| crystal | system | method | remark | stretching force constant between Br and Si (the 3 nearest Si) [eV/Å²] | stretching force constant between Br and Si (the 4th nearest Si) [eV/Å²] |
|---|---|---|---|---|---|
| Si | point defect Br_Si, q = +2, spin S = 1/2 | HSE06 hybrid DFT | from a small supercell, whose images affect the defect strongly; rough, as an atom is too loosely held to be harmonic | -0.5 | -0.1 |